We ran MACE-MPA-0 (machine-learned potential) on trigonal Sn$_{4}$Pb$_{9}$Si$_{3}$ (space group P3m1) and found that its E$_{f}$ is 0.3 eV per atom.
When cubic WNi$_{2}$Al (space group Fm$\bar{3}$m) (at 8 GPa) is calculated with PET-OMAD-S (machine-learned potential), the lowest zone-center optical phonon frequency (negative if imaginary) is 155.7 1/cm.
When rhombohedral LiAu (space group R$\bar{3}$m) is calculated with GGA-PBE, the average volume per atom is 16 Å³ per atom.
When monoclinic HfSn$_{2}$SiO$_{8}$ (space group C2/m) is calculated with SevenNet-0+D3(BJ) (machine-learned potential), the Hill shear modulus is 98.22 GPa, the E$_{VRH}$ is 254.6 GPa, the Poisson's ratio from the Hill-averaged bulk and shear moduli is 0.296, the polycrystalline longitudinal sound velocity is 6.916 km/s, the transverse elastic wave velocity in the polycrystal is 3.724 km/s and the θ$_{D}$^el is 553.6 K.
We ran PBE0@PBE on trigonal Al$_{2}$InGaO$_{6}$ (space group P$\bar{3}$m1) (+2.25% uniaxial strain along [0001]) and found that its calculated minimum vertical band gap is 5.356 eV.
When tetragonal La$_{2}$MnAlO$_{6}$ (space group P4/mmm) (at 4 GPa) is calculated with GGA-PBEsol (remark: doubtful), the spin polarization near E$_{F}$ is -54.70 %.
When orthorhombic TaReS$_{2}$Te$_{2}$ (space group Imm2) (-1.5% biaxial strain in the (010) plane) is calculated with r²SCAN, the lattice parameter a is 6.990 Å, the lattice parameter b is 7.721 Å, the cell parameter along the c axis is 10.13 Å, the calculated density is 8.338 g/cc, the mean NN distance is 2.503 Å and the minimum distance from Ta to its nearest neighbors is 2.353 Å.
When orthorhombic La$_{2}$YTaO$_{7}$ (space group Cmmm) is calculated with GGA-PBE, the average volume per atom is 15 Å³ per atom.